First-principles data

## TiV2NbO8 in C222
PBEsol results
magnetic moment: 0.24 μB per atom

## ZrRuMnAl in F-43m
LDA results
mean atomic volume: 14.3 Å^3/atom